Computed values

formula & case & functional & remark & core-level Hf 4f7/2 binding energy (from the vacuum level of the adsorbate-free surface, calibrated to one measured line) [eV] \\
\hline
hydroxylated monoclinic HfO2(-111), with 2.3 terminal OH and 2.3 bridging OH per nm² & surface Hf atom (bonded to 6 O, and to F of the adsorbate; 1.9 Å below the adsorbate-free surface's top heavy atom) beside intact adsorbed CH2F2, coverage 0.76 per nm² & PBEsol ΔSCF on r2SCAN+rVV10 geometries & its lab check passed, but had no case like this; its calibration, in a metal, may not carry over; less sure for a transition metal in a compound & 21.20 \\